Calculated properties

Compound  Space group  System  Functional  Density of states within about 0.4 eV of the Fermi level [states/eV per atom]
Hf3Ta2NbC6  P-3m1, trigonal  neutral antisite Ta on the Hf sublattice (site 2 of 2), calculated in a cell of 36 atoms  HSE12s  0.230
TaNb2MoC2  P3m1, trigonal  -  HSEsol  0.279
Ru8GeSi7  P4/mmm  -  r2SCAN  0.150
disilicon carbide  P2/m, monoclinic  neutral missing C atom (next to 1 C), calculated in a cell of 24 atoms  M11-L  0.170